Simulation summary

HSE06 run on WSnCu6Se8 [F-43m] finished: calculated widest gap near the Fermi level = 1.137 eV, calculated gap between filled and empty levels = 1.137 eV
PBEsol run on Pt2CoIrLa6 [R3], neutral La-on-Pt antisite (next to 1 Ir and 6 La), 30 atoms per supercell, pure elements as reference finished: formation energy = 3.25 eV
vdW-DF3-opt2 run on Sn2CaSrTe4 [P2/m], neutral Te vacancy (next to 2 Ca, 3 Sn and 1 Sr), 32 atoms per supercell, pure elements as reference (remark: doubtful: it includes the strain energy of another functional's geometry) finished: formation energy = 2.92 eV
r2SCAN run on Li8O2Br3Cl [Amm2] finished: formation energy = -1.95 eV/atom
optB88-vdW run on Al3Pd2Y [P6/mmm], neutral Pd vacancy, 54 atoms per supercell finished: density of states within about 0.4 eV of the Fermi level = 0.434 states/eV per atom
r2SCAN run on Cd2MgSe3(10-10) [P-3m1], film 10.3 angstroms in thickness finished: surface energy = 0.77 J/m2
r2SCAN run on Al4InP2As3 [Cm], neutral As vacancy (site 3 of 3), 30 atoms per supercell finished: calculated gap between filled and empty levels = 0.000 eV
PET-OMAD-S (machine-learned potential) run on Sn2In2AgCuSe8 [Imm2] finished: bulk modulus = 61 GPa
r2SCAN+rVV10 run on Ti4C3O [R-3m], (11-20) surface, 7.6 Å film (remark: doubtful: it includes the strain energy of another functional's geometry) finished: surface energy = 3.49 J/m2
BEEF-vdW run on ZnRh3Hf4 [I4/mmm] finished: density of states within about 0.4 eV of the Fermi level = 0.718 states/eV per atom
MACE-MPA-0 (machine-learned potential) run on ordered Ba0.5Sr0.5Al(1 0 0) [Cmcm], film 9.0 angstroms in thickness finished: surface energy = 0.49 J/m2
r2SCAN+D3(BJ) run on Mo2WTa2S10 [Cm] finished: mean spacing of the layers = 6.043 Å
r2SCAN run on Al4Cu2Fe(0001) [R-3m], film 13.2 angstroms in thickness finished: density of states within about 0.2 eV of the Fermi level = 0.350 states/eV per atom, spin polarisation near the Fermi level = 29.44 %, largest spin moment on one atom = 1.295 μB
EAM (force field) run on Pt3Pd [P63/mmc] finished: bulk modulus = 269 GPa
PBEsol run on Ga4AlN2P3 [R3m], (11-20) surface, 3.6 Å film finished: calculated smallest direct gap = 2.366 eV
MACE-MPA-0+D3(BJ) (machine-learned potential) run on Zn2BiSbN4 [Pmn21] finished: formation energy = 0.17 eV/atom